NiSi (Pnma), randomly placed Mg atoms on Si sites, 6.2 per 100 lattice sites, or 12% of the Si sites
functional: PBEsol
remark: a cell changed shape, which a film might not allow
shortest distance from Mg to the nearest Mg: 2.80 Å
shortest distance from Mg to the nearest Si: 2.56 Å
shortest distance from Mg to the nearest Ni: 2.30 Å
shortest distance from Si to the nearest Si: 2.50 Å
shortest distance from Si to the nearest Ni: 2.17 Å
shortest distance from Ni to the nearest Ni: 2.45 Å